I2 Se2 V1 [No. 12] by r2SCAN+rVV10 => heat of formation -0.51 eV atom⁻¹
Bi16 Ni7 O48 Zn1 [No. 12] by r2SCAN+U => heat of formation -1.07 eV atom⁻¹
Ni1 O6 Sr1 Te1 [No. 149] by r2SCAN+rVV10 => heat of formation -1.71 eV atom⁻¹
Bi1 Gd2 O2 [No. 139] by DFT (r2SCAN) => heat of formation -2.87 eV atom⁻¹
C3 Hf2 V2 [No. 166] by DFT (r2SCAN) => heat of formation -0.74 eV atom⁻¹
Mg1 Se1 Te2 Zn2 [No. 36] by r2SCAN+rVV10 => heat of formation -0.80 eV atom⁻¹
Cd3 Mg8 S12 Zn1 [No. 1] by r2SCANh => heat of formation -1.41 eV atom⁻¹
F48 Ge1 Mn23 [No. 1] by r2SCAN+U => heat of formation -2.91 eV atom⁻¹
indium(III) selenide [No. 8], spin polarisation off by r2SCAN+rVV10 => heat of formation -0.67 eV atom⁻¹; vs measured: In2Se3 (phase not stated): formation enthalpy = -345.6 kJ/mol, or -0.7164 eV/atom (298 K)
Ag2 S4 Si1 Sr1 [No. 23] by DFT (r2SCAN) => heat of formation -1.02 eV atom⁻¹
scandium selenite [No. 176] by r2SCAN+rVV10 => heat of formation -1.97 eV atom⁻¹; vs measured: Sc2(SeO3)3 (amorphous): formation enthalpy = -660.91 kcal/mol (298 K, solution calorimetry)
Ge1 S3 Sc6 [No. 11] by DFT (r2SCAN) => heat of formation -1.46 eV atom⁻¹
strontium zirconate [No. 63] by DFT (r2SCAN) => heat of formation -3.58 eV atom⁻¹; vs measured: SrZrO3 (Pnma): formation enthalpy = -1767.3 kJ/mol (298 K)
Cd1 Mg2 S2 Se1 [No. 36] by hybrid DFT (HSE06) => heat of formation -1.28 eV atom⁻¹
Ca3AlN3 [P21/c] by r2SCAN+rVV10 => heat of formation -1.26 eV atom⁻¹
NaFe6Ge6 [P6/mmm] by DFT (r2SCAN) => heat of formation -0.05 eV atom⁻¹